{"formula": "CoMnB8", "sg": "P2/m, #10", "xc": "PW91", "net moment [μB/atom]": 0.10}
{"formula": "Fe2SrP4O14", "sg": "P-1, #2", "case": "spins alternating (001) planes", "xc": "PBEsol0", "net moment [μB/atom]": 0.00}
{"formula": "Co5PtSi3", "sg": "Amm2, #38", "xc": "DFT-PBEsol", "net moment [μB/atom]": 0.47}
{"formula": "Ni5Fe2Mn", "sg": "C222, #21", "case": "+3% biaxial strain in the (001) plane, other dimensions held", "xc": "DFT-PBEsol", "net moment [μB/atom]": 1.48}
{"formula": "Mo2CrNaO8", "sg": "C2/c, #15", "xc": "PBE+U", "net moment [μB/atom]": 0.00}
{"formula": "FeLi2Te2", "sg": "P-4m2, #115", "xc": "DFT (LDA)", "remark": "not the ground state", "net moment [μB/atom]": 0.80}
{"formula": "FeLaSe3", "sg": "Pm-3m, #221", "case": "on the lattice of LaFeS3", "xc": "SCAN", "net moment [μB/atom]": 0.54}
{"formula": "GaInNi2O5", "sg": "P63/mmc, #194", "xc": "DFT-r2SCAN", "net moment [μB/atom]": 0.00}
{"formula": "Fe4P", "sg": "Pm-3m", "xc": "DFT-PBE", "net moment [μB/atom]": 1.90}
{"formula": "RbSi3VO9", "sg": "P-6c2, #188", "xc": "PBE+U", "net moment [μB/atom]": 0.00}
{"formula": "CoSi2 (cobalt disilicide)", "sg": "Fm-3m, #225", "case": "on the lattice of RuSi2", "xc": "DFT-r2SCAN", "net moment [μB/atom]": 0.00}
{"formula": "ordered MnSe0.75Te0.25", "sg": "Pmm2, #25", "case": "-3.6% uniaxial strain along [100], other dimensions held", "xc": "DFT (LDA)", "net moment [μB/atom]": 0.00}